Simulation summary

Compound & Case & Method & Remark & Harmonic wavenumber [cm-1] \\
\hline
(101)-oriented alpha-cristobalite SiO$_2$ with 4.9 Q3 Si-OH surface sites per nm² & band of the Si-O stretch of OH bonded to Hf and Si (one mode per cell) at the reacting site after the step O-HfCl3* + HCOOH → O-HfCl2(O2CH)* + HCl (earlier: HfCl4 binds at O-H and loses Cl as HCl), supercell cross-section 1.6 nm² & rev-vdW-DF2 & such values missed their lab check in r2SCAN+rVV10; the product may have lower forms & 788 \\